First-principles data

With RPBE, we obtain for Au diffusion along the Σ5 (310)[001] symmetric tilt grain boundary in fcc Rh (remark: the same calculation in r2SCAN missed its lab check; may depend on the cell's width) an Au interstitial(cy) migration barrier along [001] of 0.84 eV and an Au interstitial(cy) migration barrier along [13̄0] of 1.00 eV.